DFT results

alpha-Al2O3 (space group R-3c, No. 167), substitutional manganese impurity at the aluminum site (Mn_Al), defect charge +1, spin moment 3 μ_B, concentration 1·10²⁰ cm⁻³, neglecting scattering by free electrons and holes
functional: r2SCAN + T-matrix and Boltzmann transport
remark: this method missed its lab check on dopants that give free carriers; the defect's scattering is probably a little low; leaves out scattering by the defect's spin or reorientation
average phonon-defect scattering rate at 2 THz: 0.14 ns⁻¹
average phonon-defect scattering rate at 3 THz: 0.85 ns⁻¹
average phonon-defect scattering rate at 4 THz: 3.2 ns⁻¹
average phonon-defect scattering rate at 6 THz: 31 ns⁻¹
average phonon-defect scattering rate at 8 THz: 63 ns⁻¹
average phonon-defect scattering rate at 12 THz: 69 ns⁻¹

stack of α-In2Se3 (fourfold side down), α-In2Se3 (fourfold side down) and α-In2Se3 (fourfold side up) (bottom to top) in AbBcA CbBaC AcBbA stacking, anion positions in capital letters, lowest atomic plane first
functional: HSE06 on r2SCAN+rVV10 geometries
remark: not checked against measurements
theoretical band gap E_g: 0.15 eV

ZnO, complex formed by a vacancy on the zinc sublattice and a substitutional gallium impurity at the zinc site (V_Zn–Ga_Zn), charge +1, spin 1, about Cs symmetry, nucleus: Ga with 4 O at 1.81 to 1.90 Å, part of the defect, 4.77 Å from the atom with the most spin
functional: DFT-HSE06
remark: the isotropic part lacks core polarization
⁶⁹Ga A-tensor eigenvalue of least magnitude: -1.06 MHz
gallium-69 hyperfine parameter along the principal axis of second-strongest coupling: -1.46 MHz
⁶⁹Ga A-tensor eigenvalue of largest magnitude: -1.52 MHz

fourth transition state in the aqueous cleavage of the Si-O bond of SiF3-OSi(OH)3 (a cluster model of SiO2) by water (helped by H3PO4), 3 further explicit waters, etchant at 1 mol/L, associative path; at this point: Si-O breaks
functional: ωB97M-V/SMD//B3LYP-D4
Wiberg bond order (WBO) of the silicon–oxygen bond to the leaving group: 0.06
q_IAO(central Si): 2.03 e
net atomic charge of the leaving O from IAO population analysis: -0.91 e

an O vacancy in amorphous In-Zn oxide (In:Zn = 2:1), 23 sampled sites that can trap electrons, Fermi level at the conduction band minimum
functional: HISS
remark: a learned potential made the glass; not checked against measurements
proportion of sites with a stable charge of +2: 57 %
proportion of sites with a stable charge of 0: 43 %

isolated Ga⁰–Xe⁰ atom pair, lowest electronic state found, head-on collision, vs. center-of-mass energy
functional: scalar-relativistic PBE0
remark: not checked against measurements
r_min at 1 eV: 2.480 Å
r_min at 3 eV: 2.162 Å
r_min at 10 eV: 1.802 Å
r_min at 30 eV: 1.483 Å
r_min at 100 eV: 1.154 Å
r_min at 300 eV: 0.900 Å

amorphous SiO2 with 4.1 OH per 100 Å² of surface, reaction O-H* + APTES → O-Si(OEt)2(C3H8N)* + EtOH (APTES = (3-aminopropyl)triethoxysilane), at a gas pressure of 10 Pa, in a 1.45 nm² simulation cell
functional: transition-state theory on r2SCAN+rVV10
remark: this method missed its lab check on sticking probabilities; a lower path may exist; one patch of a glass that a learned potential made; the slab has a lower form; with estimated vibrations
log10(r_net / s⁻¹) per site at 150 °C, competing reactions neglected: -1.1
log10(r_net / s⁻¹) per site at 250 °C, competing reactions neglected: 0.1
log10(r_net / s⁻¹) per site at 350 °C, competing reactions neglected: -0.7
log10(r_net / s⁻¹) per site at 450 °C, competing reactions neglected: -1.2

freestanding HfO2 membrane with (010) faces and 6 cation layers, derived from the monoclinic P21/c polymorph, NH3 adsorbed on both faces, 1 per 26 Å² on each
functional: one-shot HSE06 on r2SCAN+rVV10 orbitals and geometries
remark: not checked against measurements
surface energy (mean of both faces, relative to the crystal and free NH3 at 0 K): 1.03 J/m2
total energy referenced to the bulk monoclinic (P21/c) crystal and isolated NH3 molecules at T = 0 K: 282.2 meV per cation
ΔE per adsorbed NH3 with respect to the clean film (negative when adsorption is favored): -0.663 eV